Simulation summary

Within r2SCAN meta-GGA, a (110) slab of O-phase Ti2NbAl is found to have a surface energy of 2.09 J/m².
A (010) slab of Na2PdSe2 (Cmc21, orthorhombic) was studied in r²SCAN+rVV10, where its surface energy equals 0.62 J/m².
Within r2SCAN meta-GGA, a (010) slab of MgAg6Al3 (P21/m, monoclinic) is found to have a surface energy of 1.00 J/m².
The (131) surface of Y5HfN6 (C2/m) was studied in r²SCAN+rVV10, where its surface energy equals 1.44 J/m².